Calculations on a free-standing (100) film of 7 cation layers cut from antipolar orthorhombic (Pbca) ZrO2 (indexed on a 10.1 × 5.3 × 5.1 Å cell, bare) with r2SCAN+rVV10 (remark: not checked against measurements) yield an ECoN in cation layer 1 (numbered from the side with the higher vacuum level) of 4.9, an ECoN in cation layer 2 (numbered from the side with the higher vacuum level) of 6.3, an ECoN in cation layer 3 (numbered from the side with the higher vacuum level) of 6.2, an ECoN in cation layer 4 (numbered from the side with the higher vacuum level) of 6.8, an ECoN in cation layer 5 (numbered from the side with the higher vacuum level) of 6.9 and an ECoN in cation layer 6 (numbered from the side with the higher vacuum level) of 6.8.